Calculated properties

According to optB88-vdW//rev-vdW-DF2, the reaction Cu(Cp)* + H* → Cu* + CpH* on Al/Cu-terminated θ-CuAl2(101) (remark: this method puts whole depositions too far uphill) has a reaction energy with each species adsorbed separately of 0.44 eV.